Relaxed structures from a DFT study of the reaction (CH3)3CNH2* → CH3C(CH2)(CH3)NH2* + H* on Ir(111) precovered with 2.9 PF3 per nm²

They can include metastable forms and reference structures, such as a clean host or a free molecule. Learned potentials proposed many of the starting structures, and made any amorphous part.

A slab (F9Ir96P3), relaxed in rev-vdW-DF2 with the first 64 atoms held:
108
Lattice="10.9144 0 0 -5.4572 9.4522 0 0 0 30" pbc="T T F"
Ir 1.364 0.788 6
Ir 4.093 0.788 6
Ir 6.822 0.788 6
Ir 9.55 0.788 6
Ir 0 3.151 6
Ir 2.729 3.151 6
Ir 5.457 3.151 6
Ir 8.186 3.151 6
Ir -1.364 5.514 6
Ir 1.364 5.514 6
Ir 4.093 5.514 6
Ir 6.822 5.514 6
Ir -2.729 7.877 6
Ir 0 7.877 6
Ir 2.729 7.877 6
Ir 5.457 7.877 6
Ir 0 0 8.228
Ir 2.729 0 8.228
Ir 5.457 0 8.228
Ir 8.186 0 8.228
Ir -1.364 2.363 8.228
Ir 1.364 2.363 8.228
Ir 4.093 2.363 8.228
Ir 6.822 2.363 8.228
Ir -2.729 4.726 8.228
Ir 0 4.726 8.228
Ir 2.729 4.726 8.228
Ir 5.457 4.726 8.228
Ir -4.093 7.089 8.228
Ir -1.364 7.089 8.228
Ir 1.364 7.089 8.228
Ir 4.093 7.089 8.228
Ir 0 1.575 10.456
Ir 2.729 1.575 10.456
Ir 5.457 1.575 10.456
Ir 8.186 1.575 10.456
Ir -1.364 3.938 10.456
Ir 1.364 3.938 10.456
Ir 4.093 3.938 10.456
Ir 6.822 3.938 10.456
Ir -2.729 6.301 10.456
Ir 0 6.301 10.456
Ir 2.729 6.301 10.456
Ir 5.457 6.301 10.456
Ir -4.093 8.665 10.456
Ir -1.364 8.665 10.456
Ir 1.364 8.665 10.456
Ir 4.093 8.665 10.456
Ir 1.364 0.788 12.684
Ir 4.093 0.788 12.684
Ir 6.822 0.788 12.684
Ir 9.55 0.788 12.684
Ir 0 3.151 12.684
Ir 2.729 3.151 12.684
Ir 5.457 3.151 12.684
Ir 8.186 3.151 12.684
Ir -1.364 5.514 12.684
Ir 1.364 5.514 12.684
Ir 4.093 5.514 12.684
Ir 6.822 5.514 12.684
Ir -2.729 7.877 12.684
Ir 0 7.877 12.684
Ir 2.729 7.877 12.684
Ir 5.457 7.877 12.684
Ir 0.014 0.004 14.896
Ir 8.181 0.003 14.899
Ir -1.359 2.369 14.887
Ir 1.373 2.375 14.914
Ir 4.099 2.36 14.886
Ir 6.824 2.372 14.913
Ir 0.009 4.721 14.916
Ir 2.724 4.714 14.914
Ir 5.468 4.714 14.912
Ir 8.184 4.72 14.916
Ir -4.079 7.082 14.888
Ir -1.36 7.094 14.916
Ir 1.362 7.082 14.887
Ir 4.096 7.075 14.896
Ir -2.714 9.449 14.913
Ir -0.007 9.446 14.912
Ir 8.213 1.546 17.073
Ir -0.006 1.554 17.069
Ir 2.746 1.571 17.069
Ir 5.459 1.571 17.071
Ir -1.346 3.921 17.068
Ir 4.111 3.925 17.069
Ir -2.732 6.301 17.067
Ir 0.02 6.299 17.068
Ir 2.743 6.317 17.073
Ir 5.459 6.317 17.068
Ir -4.103 8.655 17.073
Ir 1.405 8.656 17.068
Ir 4.109 8.655 17.075
Ir 1.38 3.932 17.305
Ir 6.837 3.929 17.303
Ir -1.351 8.657 17.303
P 1.38 3.937 19.459
P 6.84 3.922 19.457
P -1.345 8.653 19.458
F 3.408 0.376 20.23
F 6.274 2.67 20.22
F 0.608 2.808 20.23
F 2.748 3.836 20.226
F 8.207 4.05 20.223
F 6.046 5.033 20.232
F 0.787 5.175 20.225
F -2.009 7.453 20.225
F 0.026 8.676 20.223
